With DFT-r2SCAN, we obtain for Mo1 O3 (space group P1̄, No. 2) a hydrostatic pressure coefficient of the energy gap of 112 meV/GPa, a theoretical volumetric deformation potential of the energy gap of -3.16 eV, a theoretical direct-gap volume deformation potential a_V of -3.16 eV and a bulk modulus of elasticity of 28.1 GPa.
With DFT-r2SCAN, we obtain for Ga1 Pt8 Zn2 (space group C2/m, No. 12) a Ga NQCC (absolute value) of 19.8 MHz and a highest Ga NQR frequency of 10.4 MHz.
With DFT-r2SCAN, we obtain for Al3 Pd2 Sc1 (space group P6/mmm, No. 191) a wavelength at the reflectance minimum of 500 nm and a reflectance at the dip of 35 %.
With r²SCAN+rVV10, we obtain for N2 O6 Pt1 (space group P2₁/c, No. 14) a m_e* (25° from a*) of 1.4 m₀, a m_e*[010] of 2.8 m₀ and an effective mass of electrons in the [101̄] direction of 3.1 m₀.
Calculations on YbMnSi (space group Pnma) with DFT-r2SCAN yield a free-carrier plasma energy without interband screening of 1.20 eV, a lowest bare plasma energy over all polarisations of 1.11 eV, a lowest-energy plasmon of 15.18 eV, an α_s (opaque sample) of 52 %, a luminous transmittance T_lum for a 10 nm thin film of 28 % and a hyperbolic bandwidth of 0.00 eV.
Calculations on LiBr·2H₂O (space group P2₁/c, No. 14) with DFT-HSE06 yield a theoretical smallest valence-to-conduction band separation at the same k-point of 5.74 eV and a theoretical band-gap energy (incl. SOC) of 5.65 eV.
Calculations on Br4 Gd1 H2 Sc1 (space group P6̄m2, No. 187) with r²SCAN+rVV10 yield an electron density-of-states effective mass of 17 m₀, an effective density of states in the conduction band at 300 K of 1.7e+21 cm⁻³, an E(next same-spin CB) − E(lowest CB) of 0.00 eV, an effective mass (holes) of 2.7 m₀, a density of states effective mass of holes of 3.9 m₀ and a N_V (300 K) of 1.9e+20 cm⁻³.
With r²SCAN+rVV10, we obtain for Br1 Cs2 I5 Pa1 (space group I4mm, No. 107) a shortest Pa–Br bond length of 2.77 Å, a shortest Pa–I bond length of 3.01 Å and a shortest Cs–I bond length of 4.13 Å.